Calculated properties

At the HSEsol level, monoclinic Ba$_{2}$SbVO$_{6}$ (Pm) shows a magnetic moment of 0.08 Bohr magnetons per atom.

According to PBE, Ag6AsPS8 (Pm) has an electron effective mass m* of 0.18 mₑ.

At the LDA level, cubic CsRbSnI$_{6}$ (F$\bar{4}$3m) shows an enthalpy of formation of -1.27 eV/atom.

At the PBEsol level, PbGeBi2Te5 (P1) shows an atomic volume of 33.0 Å³ per atom.

At the HSE06@PBE level, a sheet of monoclinic ordered Sn$_{0.5}$Ge$_{0.5}$Se (P2$_{1}$/m) (2L) shows an EA of 3.85 eV.

According to PBE, a sheet of trigonal platinum disulfide (PtS$_{2}$) (P$\bar{3}$m1) (4L) has an EA of 4.90 eV.

According to PBE+D3(BJ), neutral niobium on the molybdenum site (NbMo) in trigonal MoNbS$_{2}$Se$_{2}$ (P3m1) (calculated in a cell of 24 atoms) (remark: doubtful) has a density of states within about 0.4 eV of the Fermi energy of 0.514 states/eV per atom.

At the PBE level, a neutral Cu vacancy in CuS2 (Pa-3) (24-atom cell, S-rich) shows a defect formation enthalpy ΔH$_{f}$ of 0.60 eV.